DFT results

gas-phase dissociative electron attachment e⁻ + Ti(OMe)3(SMe) → Ti(OMe)3⁻ + SMe by B2GP-PLYP-D3(BJ)//ωB97X-D3(BJ) (remark: not checked against measurements) => thermochemical onset at 0 K 3.07 eV
metathesis reaction MoOF4 + AlH(CH3)2 → MoH(O)F3 + Al(CH3)2F in the gas phase by CCSD(T)//ωB97X-D3(BJ) (remark: not checked against measurements) => ΔH_r(T = 298 K) -90.6 kJ/mol
MoBr4 [C2/m, #12] by rev-vdW-DF2 (remark: open d shells are described poorly without a U) => ω_max (no LO–TO splitting) 287 cm^-1, zero-point vibrational energy (ZPVE) 0.026 eV per atom, S_vib at 298 K per mole of formula units 198.2 J/(mol K)
ZB GaAs, vacant Ga site, lowest-energy structure taken separately for each charge by hybrid DFT (HSE06) (remark: it may have changed its form) => strain-induced change in formation energy of the defect in charge state -2 with the Fermi level at the valence band maximum, most favourable orientation, (001) biaxial strain of -2% -397 meV
gas-phase ion-pair formation e⁻ + Mo(NCMe) → Mo⁻ + MeCN⁺ + e⁻, NCMe: acetonitrile by PBE0-D3(BJ)//ωB97X-D3(BJ) (remark: not checked against measurements) => thermochemical onset at 0 K 12.17 eV
bare CoSi2(111), ending in a Si-Co-Si trilayer, surface Co atom (bonded to 7 Si, and to Ga of the adsorbate; 0.6 Å below the adsorbate-free surface's top heavy atom) beside reacted GaEt3 (split into C4H10Ga (on Co and Si) and C2H5 (on Si)), coverage 0.91 per nm² by r2SCAN+rVV10 (remark: other products may be lower) => shortest Co–Si bond 2.24 angstrom, maximum Co–Si bond length 2.36 angstrom, Co(surface)-Ga(adsorbate) bond distance 2.52 angstrom
metathesis reaction MoO2Br2 + SiH2Cl2 → MoO2BrCl + SiH2BrCl in the gas phase by ωB97X-D3(BJ) => first reactant's reacting Mo–Br bond length 2.38 angstrom, Mayer bond order of the reacting Mo-Br bond in the first reactant 1.03, Mo partial charge in the first reactant (Hirshfeld scheme) 0.83 e, d(Si–Cl) of the reacting bond in the second reactant 2.04 angstrom, Mayer bond order (MBO) of the reactive Si–Cl bond in the second reactant 1.18, Hirshfeld charge on Si in the second reactant 0.35 e
amorphous gallium-zinc oxide (2:1 Ga:Zn), O atom (bonded to 2 Ga and 1 Zn; 2.82 Å from the defect) at interstitial H (charge -1; as a hydroxyl; nearest metals Ga at 2.4 Å, Ga at 2.4 Å, Ga at 2.5 Å, Ga at 2.5 Å and Ga at 2.6 Å) by DFT (r2SCAN) (remark: not checked against measurements; a learned potential made the glass; metals trap two of the electrons, and in HSE06 such forms are almost never as stable as charge +1; without the cell's charged background, about 0.2 eV higher per unit of positive charge; with the core hole its sign may differ) => O 1s binding energy shift without final-state effects, relative to the O average in the defect-free film -0.69 eV, initial-state O 1s core-level binding energy shift relative to the same atom in the defect-free structure -0.61 eV
amorphous indium-gallium oxide (1:1 In:Ga), O atom (bonded to 3 In and 1 Ga; 3.22 Å from the defect) at an O vacancy (charge 0; the missing O was bonded to 3 In; nearest metals In at 1.7 Å, In at 1.9 Å, In at 2.6 Å, Ga at 3.4 Å and Ga at 3.5 Å) by HSE06 on r2SCAN geometries (remark: such values missed their lab check; a learned potential made the glass) => electric quadrupole coupling constant C_Q of the O-17 nucleus 1.01 MHz
Si dangling bond bonded to two O atoms and one Si atom near the interface between SiO2 and Si(001) in model 2, 0.9 Å into the amorphous SiO2 from interface 1, total charge 0, reaction: Si-H + H2O → Si-OH + H2 by RPBE (remark: one path at one site in one model; not checked against measurements) => initial state (IS) energy with the noninteracting neutral passivated defect and H2O gas molecule as the reference 0.14 eV, E(TS) w.r.t. isolated passivated site (q = 0) + gas-phase H2O 1.70 eV
gas-phase protolysis Ru(C2H5)Cp(CO)2 + HI → Ru(C2H5)I(CO)2 + CpH by r2SCAN-D4//ωB97X-D3(BJ) (remark: the same calculation in ωB97M-V missed its lab check on transition metals' reaction enthalpies) => ΔH_r(T = 298 K) 69.7 kJ/mol
BN [F-43m, #216], Y-on-B substitution, electrically neutral, 1x10^20 defects/cc by r2SCAN + T-matrix and Boltzmann transport (remark: this method missed its lab check) => k_L (T = 300 K, boundary scattering length 20 nm) 53.4 W m-1 K-1, k_L (T = 300 K, boundary scattering length 100 nm) 122 W m-1 K-1, k_L (T = 300 K, boundary scattering length 1000 nm) 191 W m-1 K-1
bcc Mo(100) slab with one C adsorbate atom per surface supercell, surface cell area 159 Å² by DFT (r2SCAN) (remark: not checked against measurements; the bare face reconstructs in this cell) => fraction of reflected electrons with conserved in-plane wavevector 0.66, interband share of electron reflection 0.42
amorphous TiO2 surface with an OH density of 4.1 nm⁻², HfCl4 adsorbed, 1.46 nm² supercell, gas pressure 10 Pa by transition-state theory on ωB97M-V//r2SCAN+rVV10 (remark: not checked against measurements; one patch of a glass that a learned potential made) => log10 of the equilibrium fractional coverage by the intact molecule at 250 °C, ignoring reactions 0.0
elementary step Al(C2H5)2Cl* + * → Al(C2H5)2* + Cl* on RuAl(100) with Al termination by harmonic transition-state theory on r2SCAN+rVV10//rev-vdW-DF2 (remark: the same calculation in rev-vdW-DF2 missed its lab check on barriers; the saddle has no imaginary mode on a rigid slab) => log10(k_f/s⁻¹) at 200 °C 6.3, log10(k_f/s⁻¹) at 300 °C 7.5, log10(k_f/s⁻¹) at 400 °C 8.4, log10(k_rev/s⁻¹) at 300 °C, per site at unit coverages 12.3, reactive sticking coefficient at 300 °C (log10) 0.0
HfO2 (polar orthorhombic, Pca2_1) co-doped with La on 3.12% and Sc on 3.12% of cation sites, with charge-compensating vacancies on 1.56% of the O sublattice, cell and ions relaxed to zero stress, single Hf30LaScO63 SQS cell by r2SCAN+rVV10 => effective coordination number of O 3.4, mean interatomic distance from O to its bonded neighbors 2.131 angstrom
the gas-phase ion-pair formation e⁻ + CFClI2 → CFI2⁺ + Cl⁻ + e⁻ by ωB97M-V//ωB97X-D3(BJ) (remark: not checked against measurements) => thermochemical onset at 0 K 7.24 eV
two-atom system of uncharged He and Pt in free space, zero of energy at infinitely separated atoms, lowest electronic state obtained by scalar-relativistic CCSD(T) (remark: not checked against measurements; lacks spin-orbit coupling, which matters here) => pair potential V(r) at r = 2 Å 0.327 eV, pair potential V(r) at r = 2.2 Å 0.190 eV, pair potential V(r) at r = 2.4 Å 0.108 eV, pair potential V(r) at r = 2.6 Å 0.059 eV
low-density a-InGaZnO4 model with ρ = 4.75 g·cm⁻³, O atom (bonded to 2 In and 1 Ga; 3.36 Å from the defect) at an O vacancy holding one H (charge -1; as H on metal; the missing O was bonded to 2 In and 1 Ga; nearest metals Ga at 1.7 Å, In at 2.6 Å, Ga at 3.2 Å, Zn at 3.3 Å and In at 3.5 Å) by DFT (r2SCAN) (remark: not checked against measurements; a learned potential made the glass; it may ionize in a larger cell; metals trap two of the electrons, and in HSE06 such forms are almost never as stable as charge +1; without the cell's charged background, about 0.2 eV higher per unit of positive charge; with the core hole its sign may differ) => O 1s binding energy shift without final-state effects, relative to the O average in the defect-free film -0.12 eV, initial-state O 1s core-level binding energy shift relative to the same atom in the defect-free structure 0.06 eV
4H-SiC [P6_3mc, #186], Ga-on-Si substitution, 4H polytype, charge 0, spin 1/2, on the hexagonal site of Si, about C1 symmetry, nucleus: Si with 4 C at 1.85 to 1.89 Å, 1.85 Å from the atom with the most spin by DD-PBE0 on HSE06 geometries => spin density integrated over the atom's Voronoi cell 0.001 electrons
two-atom system of uncharged Ca and In in free space, zero of energy at infinitely separated atoms, lowest electronic state obtained by scalar-relativistic r2SCAN (remark: not checked against measurements) => pair potential V(r) at r = 0.25 Å 10133.9 eV, pair potential V(r) at r = 0.3 Å 6698.7 eV, pair potential V(r) at r = 0.35 Å 4512.5 eV, pair potential V(r) at r = 0.4 Å 3167.3 eV, pair potential V(r) at r = 0.45 Å 2297.0 eV, pair potential V(r) at r = 0.5 Å 1713.4 eV
NiSi [Pmmn], axes a < b < c by RPBE + Boltzmann transport with electron-phonon scattering (remark: the same calculation in r2SCAN missed its lab check) => a-axis phonon-limited resistivity at 295 K 12.8 μΩ·cm, phonon-limited electrical resistivity along b at 295 K 12.3 μΩ·cm, c-axis phonon-limited resistivity at 295 K 7.67 μΩ·cm, 295 K lattice-scattering resistivity ρ_ph (harmonic mean over the three principal axes) 10.3 μΩ·cm, EMFP at 295 K (ρλ product / phonon-limited resistivity) 12.4 nm
gaseous ReO2Cl, name: chlorodioxorhenium by ωB97M-V//ωB97X-D3(BJ) => singlet-to-triplet electronic energy change 0.40 eV
reaction Co(iPr-amd)2* → Co(CH3CH(CH2)NC(CH3)NCH(CH3)CH3)(iPr-amd)* + H* on Co/Si-terminated CoSi(100), iPr-amd: N,N'-diisopropylacetamidinate by rev-vdW-DF2 (remark: this method puts whole depositions too far uphill; close to its periodic image, so may depend on the cell's size) => reaction energy for separately adsorbed reactants and products -0.16 eV
gas-phase ion-pair formation e⁻ + Ru(Me-amd)(CO) → Ru(CO)⁺ + Me-amd⁻ + e⁻, Me-amd: N,N'-dimethylacetamidinato by ωB97M-V//ωB97X-D3(BJ) (remark: not checked against measurements) => thermochemical onset at 0 K 9.14 eV
atomic C adlayer on the Sc/Si-terminated ScSi(010) surface (c < a < b), simulation cell of 1.16 nm² in the surface plane by rev-vdW-DF2 => surface work function at 0.9 adsorbates/nm² 2.95 eV, layer-averaged Bader charge of the adsorbates at a surface density of 0.9 nm⁻² -2.37 e
ZnO(0001) (wurtzite, hydroxylated, 5.6 bridging OH/nm²), surface Zn atom (bonded to 4 O; 1.3 Å below the adsorbate-free surface's top heavy atom; one of 2 alike) beside reacted HF (split into F (on Zn) and H (on O)), 0.92 nm⁻² coverage by PBEsol ΔSCF on r2SCAN+rVV10 geometries (remark: its lab check passed, but had no case like this; the slab has an unscreened polarization field; the slab's own field lowers the top's lines by roughly 0.2 eV against the substrate's; its calibration, in a metal, may not carry over; other products may be lower) => Zn 2p3/2 core ionization energy (relative to the vacuum level of the surface with no adsorbate, calibrated using one experimental peak) 1024.66 eV
O vacancy near an interface of the Hf0.5Zr0.5O2/SiO2/Si(001) stack, 1.8 Å into the amorphous Hf0.5Zr0.5O2 from interface 3, the second interface of SiO2 with Hf0.5Zr0.5O2, at a site bonded to 1 Hf + 1 Si by DFT (r2SCAN) (remark: one site in one model; shallow levels aren't counted) => q for all E_F within the Si band gap 0.00 e
WC [P-6m2, #187], WC-type phase, under pure shear stress on (10-10) along [-12-10] by DFT (r2SCAN) => d(W–C) of the most stretched bond at shear strain γ = 17.5% 2.270 angstrom, d(W–C) of the most stretched bond at shear strain γ = 21% 2.285 angstrom, d(W–C) of the most stretched bond at shear strain γ = 24.5% 2.300 angstrom, d(W–C) of the most stretched bond at shear strain γ = 28% 2.312 angstrom, d(W–C) of the most stretched bond at shear strain γ = 31.5% 2.323 angstrom
two-atom system of uncharged C and Mg in free space, head-on impact, CM-frame energies, lowest electronic state obtained by scalar-relativistic r2SCAN (remark: not checked against measurements) => distance of closest approach at 1000 eV 0.2703 angstrom, distance of closest approach at 3000 eV 0.1469 angstrom
second transition state in the aqueous cleavage of the Si-O bond of Si(OSiH3)(OH)2-OSiH3 (a cluster model of SiO2) by HF with H3PO4, 3 further explicit waters, etchant at 1 mol/L, its parts already together, associative path; at this point: H transfer by B3LYP-D4/C-PCM => length of the Si–O bond to the leaving group 1.827 angstrom, absolute value of the imaginary frequency 501 cm^-1
amorphous multicomponent oxide with In, Ga and Zn cations in a mole ratio of 2:1:3, O atom (bonded to 3 In and 1 Zn; 3.03 Å from the defect) at an O vacancy holding two H (charge 0; as two H on metals; the missing O was bonded to 1 In and 2 Zn; nearest metals Zn at 2.2 Å, In at 2.2 Å, Zn at 2.4 Å, In at 2.9 Å and Zn at 3.2 Å) by HSE06 on r2SCAN geometries (remark: such values missed their lab check; a learned potential made the glass) => electric quadrupole coupling constant C_Q of the O-17 nucleus 2.70 MHz